{"compound": "hydrogen-terminated 4H-SiC (0001) with bilayer-height steps", "system": "reaction AlCH3(g) + H* → AlH(CH3)* (insertion in a surface bond) at a surface C atom at a step's edge, 2.62 nm² simulation cell", "method": "r2SCAN+rVV10", "new Al-C bond length in the product [Å]": 2.00, "new Al-H bond length in the product [Å]": 1.58}